Calculated properties

IrAl (CsCl prototype), Σ3 (112)[1-10] symmetric tilt grain boundary, Al on Ir site, one antisite atom per 0.88 nm²; DFT-r2SCAN (remark: not checked against measurements); Rice-Wang embrittlement energy per antisite atom, negative if embrittling, antisite atom at the most stable site of either fracture surface: -2.22 eV; change in the work of separation per unit area, antisite atom at its most stable site on either fracture surface: -0.41 J m⁻²; ΔE_seg (free surface) for an antisite atom moving from a bulk IrAl substitutional site to its lowest-energy site on either fracture surface, negative if bound: -3.35 eV
orthorhombic dinickel silicide [Pnma], C bound to the Si vacancy, C next to 6 Ni, including the vacancy's formation, C taken from diamond, removed Si referred to the pure element; RPBE on rescaled r²SCAN geometries (remark: not checked against measurements); energy of solution ΔE_sol (ZPE not included): 3.33 eV
bare W(110), tricarbonyl(cycloheptatriene)molybdenum adsorbed on a full inhibitor layer of aniline (bound by aniline → C6H6N* + ½ H2; 2.0 per nm²), less one molecule per cell,, 1.48 nm² cell; r²SCAN+rVV10 (remark: not checked against measurements; the adsorbed molecule has taken so much charge that it has all but reacted); energy change on adsorption of the intact molecule (negative if bound): -5.93 eV
monoclinic (P21/c) ZrO2 with S on 3.12% of the anion sites, stress-free, Zr32O62S2 cell; r²SCAN+rVV10 (remark: not checked against measurements); average ion-clamped dielectric constant ε_∞: 5.16
elemental silicon-I, pair made of a C substitutional and a N substitutional, charge 0, spin 1/2, about C3v symmetry, nucleus: Si with 4 Si at 2.35 to 2.38 Å, 3.38 Å from the atom with the most spin, mean of 3 alike; DFT-HSE06 (remark: sensitive to the k-mesh; rough, as it's sensitive to the k-mesh; the isotropic part lacks core polarization); ²⁹Si A-tensor principal component of least magnitude: -27.4 MHz; middle principal silicon-29 HFC value by magnitude: -28.1 MHz; ²⁹Si principal hyperfine coupling constant of largest magnitude: -49.4 MHz
hydroxylated monoclinic ZrO2(-111), with 4.5 bridging OH per nm², C atom (in C5H7O2; bonded to 3 H and C; one of 2 alike) of reacted acetylacetone (enol) (split into C5H7O2 (on Zr) and H (on O)), coverage 0.75 per nm²; r²SCAN ΔSCF on r²SCAN+rVV10 geometries (remark: not checked against measurements; other products may be lower); carbon 1s core-electron binding energy shift (ΔCEBE) relative to the C site bonded to 3 H and one C in gaseous H(acac), 1.49 Å from its non-hydrogen neighbor: -1.36 eV; initial-state part of the C 1s shift (relative to C bonded to 3 H and C in gaseous Hacac, 1.49 Å from its heavy neighbour): 0.02 eV; final-state (screening) part of the C 1s shift (relative to C bonded to 3 H and C in gaseous Hacac, 1.49 Å from its heavy neighbour): -1.38 eV
H-covered 4H-SiC(0001), band of the bend of SiH bonded to three C (2 modes per cell) at the reacting site before the step SiH3(g) + H* → SiH4(g) (at a surface Si atom), 1.0 nm² cell; rev-vdW-DF2 (remark: not checked against measurements; less sure, as it couples to atoms that were held); per-cell infrared absorption intensity for light polarized normal to the surface: 0.0 km/mol
H⁺ fragment ion production via e⁻ + AsH2Cl → AsHCl + H⁺ + 2e⁻ in the gas phase; ωB97M-V//ωB97X-D3(BJ) (remark: not checked against measurements); thermochemical threshold at 0 K: 16.37 eV
clean (0001) facet of Ru, reaction C2H5O* → C2H4O + H* at a full inhibitor layer of ethanol (bound by EtOH → C2H5O* + ½ H2; 5.7 per nm²), 1.57 nm² cell; transition-state theory on r²SCAN+rVV10 (remark: this method missed its lab check on layers' densities and losses; the loss may only thin the layer); log10 of the net turnover frequency in s⁻¹ at 150 °C, neglecting competing reactions: 3.2; log10 of the net turnover frequency in s⁻¹ at 250 °C, neglecting competing reactions: 6.1; log10 of the net turnover frequency in s⁻¹ at 350 °C, neglecting competing reactions: 8.0; log10 of the net turnover frequency in s⁻¹ at 450 °C, neglecting competing reactions: 9.2
gaseous MoO(OH)⁻, triplet, anion of: hydroxooxomolybdenum; ωB97X-D3(BJ); shortest center-to-ligand Mo-O distance: 1.701 Å; longest center-to-ligand Mo–O distance: 1.940 Å; oxygen–molybdenum–oxygen angle: 143 °
single N-for-O substitution in an amorphous InGaZnO4 model obtained by cooling at 270 K ps⁻¹, at an O site originally bonded to Zn at 2.00 Å, Zn at 2.00 Å, In at 2.09 Å, Ga at 2.26 Å; DFT-HSE06 (remark: a learned potential made the glass; not checked against measurements, and a related check on crystals missed; one site in one model; includes a lasting rearrangement of the glass); (-1/+1) charge transition level above the VBM: 1.86 eV
α-cristobalite SiO2(101) with 4.9 single silanols per nm², band of the Si-O stretch of OH bonded to Hf and Si (mixed with the motion of the slab's own bonds; one mode per cell) at the reacting site before the step O-HfCl3* + NH3 → O-HfCl2(NH2)* + HCl (earlier: HfCl4 binds at O-H and loses Cl as HCl), 1.6 nm² cell; r²SCAN+rVV10 (remark: less sure, as it couples to atoms that were held); portion of the band attributable to the stated motion: 67 %